We ran HSE06 on a Sb(Sn) center (next to 4 Ge) in Sn2Ge9Si (Cm) (site fraction 1/4) and found that its substitution energy is 0.70 eV.